Relaxed structures from a DFT study of the N vacancy at the perfect basal screw dislocation in GaN (P63mc)

They can include metastable forms and reference structures, such as a clean host or a free molecule. Learned potentials proposed many of the starting structures, and made any amorphous part.

The defect in the perfect supercell (Ga288N287, charge +3), relaxed in r2SCAN:
575
Lattice="16.5425 -15.5511 0 16.5425 15.5511 0 0 0 12.7345" pbc="T T T"
N 14.708 -11.002 -0.001
N 20.217 -11.002 0
Ga 12.859 -10.358 -0.001
Ga 18.381 -10.357 0
N 12.871 -8.416 0
N 18.378 -8.419 0.002
N 23.888 -8.42 0
Ga 9.199 -7.783 -0.001
Ga 14.706 -7.769 0
Ga 20.217 -7.769 -0.001
N 9.199 -5.83 0
N 14.709 -5.824 0.001
N 20.216 -5.824 0
N 25.726 -5.829 0
Ga 7.367 -5.198 -0.001
Ga 12.872 -5.183 0
Ga 18.38 -5.177 0
Ga 23.886 -5.187 -0.001
N 7.358 -3.24 0.001
N 12.87 -3.233 0
N 18.38 -3.229 0
N 23.89 -3.235 0
N 29.403 -3.24 -0.001
Ga 9.204 -2.601 0
Ga 14.708 -2.59 0
Ga 20.216 -2.59 0
N 3.692 -0.66 0.007
N 9.194 -0.647 0.001
N 14.707 -0.638 0
N 20.219 -0.638 0
Ga 7.372 -0.005 0.002
Ga 12.871 -0.003 0
Ga 18.38 0 0
Ga 23.887 -0.005 -0.001
N 7.35 1.944 -0.001
N 23.898 1.947 0
N 29.413 1.941 0
N 12.865 1.951 0
N 18.381 1.956 0
Ga 3.718 2.626 0.002
Ga 9.197 2.587 -0.001
Ga 14.704 2.588 0
Ga 20.219 2.588 -0.001
Ga 25.729 2.587 -0.001
N 9.184 4.538 0
N 14.701 4.547 0.001
N 20.22 4.547 -0.001
N 25.739 4.538 0
Ga 12.86 5.172 -0.001
Ga 18.382 5.176 0
Ga 23.899 5.175 -0.001
N 12.857 7.13 -0.001
N 18.383 7.148 0.001
N 23.903 7.13 -0.001
Ga 9.183 7.768 -0.001
N 15.617 -13.6 1.592
Ga 17.46 -12.964 1.591
N 11.954 -11.013 1.591
N 17.462 -11.035 1.591
Ga 15.624 -10.357 1.592
Ga 21.145 -10.351 1.592
N 10.117 -8.421 1.592
N 15.628 -8.419 1.592
N 21.133 -8.413 1.592
Ga 11.951 -7.773 1.592
Ga 17.462 -7.764 1.592
Ga 22.974 -7.774 1.592
N 6.443 -5.831 1.592
N 11.954 -5.826 1.592
N 17.462 -5.822 1.592
N 22.971 -5.825 1.592
Ga 10.119 -5.19 1.592
Ga 15.625 -5.178 1.592
Ga 21.133 -5.182 1.592
Ga 26.637 -5.195 1.592
N 4.599 -3.24 1.592
N 10.114 -3.237 1.592
N 15.625 -3.229 1.592
N 21.134 -3.232 1.592
N 26.647 -3.238 1.592
Ga 6.455 -2.606 1.592
Ga 11.955 -2.595 1.592
Ga 17.462 -2.588 1.592
Ga 22.969 -2.595 1.592
Ga 28.473 -2.609 1.591
N 6.433 -0.648 1.592
N 11.951 -0.642 1.592
N 17.462 -0.636 1.592
N 22.975 -0.642 1.592
N 28.491 -0.648 1.591
Ga 4.628 0.016 1.591
Ga 10.12 -0.006 1.592
Ga 15.625 0 1.592
Ga 21.135 -0.001 1.592
Ga 26.63 -0.006 1.592
Ga 31.774 0.12 1.592
N 10.107 1.946 1.591
N 26.656 1.944 1.591
N 4.596 1.952 1.591
N 15.624 1.956 1.591
N 21.139 1.953 1.591
Ga 6.455 2.596 1.591
Ga 11.949 2.585 1.591
Ga 17.462 2.59 1.591
Ga 22.976 2.585 1.591
Ga 28.479 2.595 1.591
N 6.429 4.54 1.592
N 11.941 4.54 1.592
N 22.982 4.539 1.592
N 17.461 4.551 1.592
Ga 10.105 5.177 1.592
Ga 15.622 5.177 1.592
Ga 21.144 5.17 1.592
Ga 26.651 5.18 1.592
N 10.101 7.13 1.592
N 15.622 7.148 1.592
N 21.147 7.13 1.592
Ga 11.937 7.762 1.592
Ga 17.461 7.76 1.591
Ga 22.989 7.761 1.592
N 11.939 9.721 1.592
N 17.46 9.777 1.591
Ga 15.566 10.285 1.592
Ga 21.158 10.344 1.592
N 15.597 12.306 1.592
Ga 17.461 12.45 1.592
N 18.384 -13.599 3.189
Ga 14.684 -12.926 3.217
N 14.708 -11.002 3.184
N 20.216 -11.002 3.183
Ga 12.859 -10.358 3.184
Ga 18.381 -10.357 3.183
N 12.871 -8.416 3.183
N 18.378 -8.419 3.181
N 23.888 -8.42 3.184
Ga 9.199 -7.783 3.184
Ga 14.706 -7.769 3.183
Ga 20.217 -7.769 3.184
N 9.199 -5.83 3.183
N 14.709 -5.823 3.183
N 20.216 -5.824 3.183
N 25.726 -5.829 3.184
Ga 7.367 -5.198 3.184
Ga 12.872 -5.183 3.184
Ga 18.38 -5.177 3.184
Ga 23.886 -5.187 3.184
N 7.358 -3.24 3.183
N 12.87 -3.233 3.183
N 18.38 -3.229 3.183
N 23.89 -3.235 3.183
N 29.403 -3.24 3.184
Ga 3.706 -2.627 3.186
Ga 9.204 -2.601 3.184
Ga 14.708 -2.59 3.183
Ga 20.216 -2.59 3.183
Ga 25.722 -2.601 3.185
N 3.692 -0.66 3.176
N 31.244 -0.66 3.199
N 9.194 -0.647 3.182
N 14.707 -0.638 3.183
N 20.219 -0.638 3.183
N 25.732 -0.647 3.185
Ga 7.372 -0.006 3.181
Ga 12.871 -0.003 3.184
Ga 18.38 0 3.183
Ga 23.887 -0.005 3.184
Ga 29.337 -0.002 3.21
N 7.35 1.944 3.184
N 23.898 1.947 3.183
N 29.413 1.941 3.183
N 12.865 1.951 3.183
N 18.381 1.956 3.183
Ga 3.718 2.626 3.181
Ga 9.198 2.587 3.184
Ga 14.704 2.588 3.183
Ga 20.219 2.588 3.184
Ga 25.729 2.587 3.184
N 9.184 4.538 3.184
N 14.701 4.547 3.182
N 20.22 4.547 3.184
N 25.739 4.538 3.183
Ga 7.353 5.184 3.185
Ga 12.86 5.172 3.184
Ga 18.382 5.176 3.183
Ga 23.899 5.175 3.184
N 12.857 7.13 3.184
N 18.383 7.148 3.183
N 23.903 7.13 3.184
Ga 14.691 7.748 3.192
Ga 20.235 7.748 3.186
Ga 9.183 7.768 3.184
N 14.689 9.716 3.196
N 20.238 9.716 3.187
Ga 12.841 10.348 3.188
Ga 18.41 10.284 3.228
N 18.395 12.306 3.205
Ga 14.684 12.924 3.202
Ga 2.034 0.119 3.513
N 15.623 -13.6 4.777
Ga 17.44 -12.925 4.805
N 11.954 -11.013 4.774
N 17.461 -11.002 4.775
Ga 21.142 -10.358 4.782
Ga 15.62 -10.35 4.782
N 10.117 -8.421 4.775
N 15.625 -8.412 4.775
N 21.132 -8.416 4.775
Ga 11.952 -7.775 4.776
Ga 17.462 -7.767 4.776
Ga 22.973 -7.775 4.776
N 6.444 -5.831 4.777
N 11.954 -5.826 4.775
N 17.463 -5.823 4.775
N 22.97 -5.826 4.775
Ga 10.119 -5.19 4.776
Ga 15.626 -5.179 4.775
Ga 21.133 -5.182 4.775
Ga 26.637 -5.196 4.777
N 4.601 -3.24 4.777
N 10.114 -3.237 4.775
N 15.625 -3.231 4.775
N 21.134 -3.232 4.775
N 26.645 -3.241 4.776
Ga 6.454 -2.613 4.778
Ga 11.955 -2.595 4.775
Ga 17.462 -2.589 4.775
Ga 22.969 -2.596 4.776
Ga 28.472 -2.613 4.783
N 0.905 -0.66 4.78
N 6.451 -0.656 4.775
N 28.479 -0.656 4.789
N 11.95 -0.643 4.775
N 17.462 -0.637 4.775
N 22.975 -0.643 4.775
Ga 4.657 -0.003 4.815
Ga 10.118 -0.006 4.775
Ga 15.625 0 4.775
Ga 21.135 -0.003 4.775
Ga 26.629 -0.007 4.782
Ga 32.149 0.016 4.794
N 4.591 1.94 4.773
N 10.107 1.946 4.776
N 26.654 1.944 4.775
N 15.623 1.955 4.775
N 21.139 1.952 4.774
Ga 6.448 2.593 4.778
Ga 11.949 2.585 4.776
Ga 17.462 2.588 4.775
Ga 22.976 2.585 4.775
Ga 28.479 2.594 4.783
N 6.427 4.538 4.775
N 11.942 4.539 4.776
N 17.462 4.547 4.774
N 22.982 4.539 4.775
Ga 10.105 5.176 4.776
Ga 15.62 5.169 4.777
Ga 21.143 5.171 4.778
Ga 26.652 5.18 4.776
N 10.101 7.129 4.776
N 15.62 7.13 4.778
N 21.146 7.13 4.778
Ga 17.457 7.747 4.785
Ga 11.937 7.762 4.778
Ga 22.988 7.762 4.777
N 11.937 9.72 4.779
N 17.455 9.716 4.789
Ga 15.613 10.342 4.785
Ga 21.159 10.347 4.786
N 15.623 12.311 4.775
Ga 17.451 12.923 4.794
N 18.378 -13.612 6.365
Ga 14.691 -12.952 6.379
N 14.708 -11.011 6.367
N 20.215 -11.013 6.366
Ga 12.864 -10.364 6.369
Ga 18.385 -10.354 6.372
N 12.872 -8.418 6.367
N 18.379 -8.415 6.367
N 23.887 -8.421 6.367
Ga 9.199 -7.783 6.368
Ga 14.705 -7.769 6.369
Ga 20.218 -7.769 6.368
N 9.2 -5.83 6.367
N 14.709 -5.823 6.367
N 20.216 -5.824 6.367
N 25.725 -5.831 6.368
Ga 7.367 -5.198 6.37
Ga 12.872 -5.184 6.367
Ga 18.38 -5.179 6.367
Ga 23.886 -5.189 6.368
N 7.359 -3.241 6.369
N 12.87 -3.233 6.367
N 18.379 -3.23 6.367
N 23.889 -3.237 6.367
N 29.406 -3.242 6.367
Ga 3.686 -2.613 6.371
Ga 9.203 -2.602 6.368
Ga 14.708 -2.591 6.367
Ga 20.216 -2.591 6.367
Ga 25.721 -2.602 6.369
N 31.246 -0.65 6.363
N 3.674 -0.65 6.365
N 9.197 -0.648 6.368
N 14.707 -0.639 6.366
N 20.218 -0.639 6.367
N 25.729 -0.648 6.37
Ga 1.848 -0.004 6.42
Ga 7.374 -0.007 6.374
Ga 12.871 -0.004 6.367
Ga 18.38 -0.001 6.367
Ga 23.886 -0.006 6.369
Ga 29.396 -0.006 6.375
N 7.349 1.942 6.368
N 12.865 1.949 6.367
N 23.897 1.947 6.367
N 29.41 1.943 6.367
N 18.381 1.954 6.366
Ga 3.682 2.597 6.371
Ga 9.195 2.587 6.368
Ga 14.704 2.585 6.367
Ga 20.219 2.585 6.367
Ga 25.729 2.587 6.369
N 9.184 4.537 6.367
N 14.701 4.541 6.368
N 20.222 4.541 6.368
N 25.739 4.537 6.367
Ga 7.352 5.181 6.368
Ga 12.862 5.173 6.368
Ga 18.384 5.17 6.369
Ga 23.899 5.175 6.368
N 12.86 7.13 6.367
N 18.385 7.131 6.37
N 23.903 7.129 6.368
Ga 9.183 7.768 6.368
Ga 14.696 7.758 6.371
Ga 20.225 7.758 6.369
N 14.698 9.72 6.369
N 20.223 9.721 6.368
Ga 18.388 10.343 6.378
Ga 12.854 10.35 6.37
N 18.384 12.31 6.367
Ga 14.69 12.942 6.374
N 15.625 -13.608 7.959
Ga 17.454 -12.95 7.959
N 11.953 -11.014 7.959
N 17.462 -11.011 7.959
Ga 15.623 -10.358 7.959
Ga 21.14 -10.364 7.959
N 10.117 -8.422 7.959
N 15.626 -8.416 7.959
N 21.132 -8.42 7.959
Ga 11.952 -7.776 7.959
Ga 17.461 -7.767 7.959
Ga 22.971 -7.777 7.959
N 6.44 -5.831 7.959
N 11.955 -5.827 7.959
N 17.462 -5.822 7.959
N 22.97 -5.828 7.959
Ga 10.12 -5.191 7.959
Ga 15.626 -5.179 7.959
Ga 21.133 -5.182 7.959
Ga 26.64 -5.195 7.959
N 4.599 -3.24 7.959
N 10.115 -3.238 7.959
N 15.625 -3.23 7.959
N 21.134 -3.232 7.959
N 26.647 -3.24 7.959
Ga 6.447 -2.607 7.959
Ga 11.955 -2.596 7.959
Ga 17.462 -2.59 7.959
Ga 22.969 -2.596 7.959
Ga 28.477 -2.606 7.959
N 0.902 -0.663 7.959
N 6.436 -0.65 7.959
N 28.489 -0.651 7.959
N 11.952 -0.643 7.959
N 17.463 -0.638 7.959
N 22.973 -0.644 7.959
Ga 4.614 -0.006 7.959
Ga 10.121 -0.006 7.959
Ga 15.625 -0.002 7.959
Ga 21.134 -0.003 7.959
Ga 26.642 -0.007 7.959
Ga 32.147 -0.004 7.959
N 4.591 1.941 7.959
N 10.107 1.946 7.959
N 26.654 1.944 7.959
N 15.623 1.952 7.959
N 21.139 1.95 7.959
Ga 6.439 2.59 7.959
Ga 11.948 2.585 7.959
Ga 17.461 2.585 7.959
Ga 22.975 2.585 7.959
Ga 28.481 2.59 7.959
N 6.428 4.536 7.959
N 11.942 4.539 7.959
N 17.461 4.542 7.959
N 22.981 4.539 7.959
Ga 10.106 5.176 7.959
Ga 15.622 5.172 7.959
Ga 21.143 5.173 7.959
Ga 26.653 5.179 7.959
N 10.102 7.129 7.959
N 15.622 7.131 7.959
N 21.144 7.131 7.959
Ga 11.938 7.762 7.959
Ga 17.46 7.757 7.959
Ga 22.985 7.762 7.959
N 11.94 9.719 7.959
N 17.458 9.721 7.959
Ga 15.616 10.346 7.959
Ga 21.151 10.349 7.959
N 15.62 12.309 7.959
Ga 17.455 12.926 7.959
Ga 14.691 -12.952 9.539
Ga 12.864 -10.364 9.549
Ga 18.385 -10.354 9.546
Ga 14.705 -7.769 9.549
Ga 20.217 -7.769 9.549
N 25.725 -5.831 9.549
Ga 7.367 -5.198 9.548
Ga 23.886 -5.188 9.55
N 7.359 -3.241 9.549
Ga 3.686 -2.613 9.546
Ga 9.203 -2.602 9.55
Ga 25.721 -2.602 9.549
N 25.729 -0.648 9.547
Ga 1.848 -0.003 9.498
Ga 7.374 -0.007 9.543
Ga 23.886 -0.006 9.549
Ga 29.396 -0.006 9.543
Ga 3.682 2.597 9.546
Ga 9.195 2.587 9.55
Ga 25.729 2.587 9.549
Ga 7.352 5.181 9.549
Ga 18.384 5.17 9.549
N 18.385 7.131 9.548
N 23.903 7.129 9.55
Ga 9.182 7.768 9.55
Ga 14.696 7.758 9.547
Ga 20.225 7.758 9.549
N 14.698 9.72 9.549
N 20.223 9.721 9.55
Ga 18.388 10.343 9.539
Ga 12.854 10.35 9.548
Ga 14.69 12.942 9.544
N 18.378 -13.612 9.553
N 14.708 -11.011 9.55
N 20.215 -11.013 9.551
N 12.872 -8.418 9.551
N 18.379 -8.415 9.551
N 23.887 -8.421 9.551
Ga 9.199 -7.783 9.55
N 9.2 -5.83 9.55
N 14.709 -5.823 9.551
N 20.216 -5.823 9.551
Ga 12.872 -5.184 9.551
Ga 18.38 -5.179 9.551
N 12.87 -3.233 9.551
N 18.379 -3.23 9.551
N 23.889 -3.237 9.55
N 29.406 -3.242 9.55
Ga 14.708 -2.591 9.551
Ga 20.216 -2.591 9.551
N 31.246 -0.65 9.555
N 3.674 -0.65 9.553
N 9.197 -0.648 9.55
N 14.707 -0.639 9.551
N 20.218 -0.639 9.551
Ga 12.871 -0.004 9.551
Ga 18.38 -0.001 9.551
N 7.349 1.942 9.55
N 12.865 1.949 9.55
N 23.897 1.947 9.551
N 29.41 1.943 9.551
N 18.381 1.954 9.551
Ga 14.704 2.585 9.55
Ga 20.219 2.585 9.55
N 9.184 4.537 9.551
N 14.701 4.541 9.55
N 20.222 4.541 9.55
N 25.739 4.537 9.551
Ga 12.862 5.173 9.55
Ga 23.899 5.175 9.55
N 12.86 7.13 9.55
N 18.384 12.31 9.551
N 15.623 -13.6 11.14
Ga 17.44 -12.925 11.112
N 11.954 -11.013 11.143
N 17.461 -11.002 11.142
Ga 21.142 -10.358 11.136
Ga 15.62 -10.35 11.136
N 10.117 -8.421 11.142
N 15.625 -8.412 11.142
N 21.132 -8.416 11.142
Ga 11.952 -7.775 11.141
Ga 17.462 -7.767 11.142
Ga 22.973 -7.775 11.142
N 6.444 -5.831 11.141
N 11.954 -5.826 11.143
N 17.463 -5.823 11.143
N 22.97 -5.826 11.143
Ga 10.119 -5.19 11.142
Ga 15.626 -5.179 11.143
Ga 21.133 -5.182 11.142
Ga 26.637 -5.196 11.14
N 4.601 -3.24 11.141
N 10.114 -3.237 11.143
N 15.625 -3.231 11.143
N 21.134 -3.232 11.143
N 26.645 -3.241 11.142
Ga 6.454 -2.613 11.14
Ga 11.955 -2.595 11.142
Ga 17.462 -2.589 11.143
Ga 22.969 -2.596 11.142
Ga 28.472 -2.613 11.134
N 0.905 -0.66 11.137
N 6.451 -0.656 11.143
N 28.479 -0.656 11.129
N 11.95 -0.643 11.143
N 17.462 -0.637 11.143
N 22.975 -0.643 11.142
Ga 4.657 -0.003 11.103
Ga 10.118 -0.006 11.143
Ga 15.625 0 11.143
Ga 21.135 -0.002 11.143
Ga 26.629 -0.007 11.136
Ga 32.149 0.015 11.123
N 4.591 1.94 11.144
N 10.107 1.946 11.142
N 26.654 1.944 11.143
N 15.623 1.955 11.143
N 21.139 1.952 11.143
Ga 6.448 2.593 11.14
Ga 11.949 2.585 11.142
Ga 17.462 2.588 11.143
Ga 22.976 2.585 11.142
Ga 28.479 2.594 11.134
N 6.427 4.538 11.143
N 11.942 4.539 11.142
N 17.462 4.547 11.143
N 22.982 4.539 11.142
Ga 10.105 5.176 11.142
Ga 15.62 5.169 11.14
Ga 21.143 5.171 11.14
Ga 26.652 5.18 11.142
N 10.101 7.129 11.142
N 15.62 7.13 11.139
N 21.146 7.13 11.139
Ga 17.457 7.747 11.132
Ga 11.937 7.762 11.14
Ga 22.988 7.762 11.141
N 11.937 9.72 11.139
N 17.455 9.716 11.128
Ga 15.613 10.342 11.133
Ga 21.159 10.347 11.132
N 15.623 12.312 11.143
Ga 17.451 12.923 11.124
Ga 2.034 0.119 12.404
N 18.384 -13.599 12.728
Ga 14.684 -12.926 12.7
Ga 3.706 -2.628 12.732
Ga 25.722 -2.601 12.733
N 31.244 -0.66 12.718
N 25.732 -0.647 12.733
Ga 29.337 -0.002 12.707
Ga 7.353 5.184 12.733
Ga 14.691 7.748 12.725
Ga 20.235 7.748 12.732
N 14.689 9.716 12.722
N 20.238 9.716 12.731
Ga 12.841 10.348 12.729
Ga 18.41 10.284 12.689
N 18.395 12.306 12.713
Ga 14.684 12.924 12.716
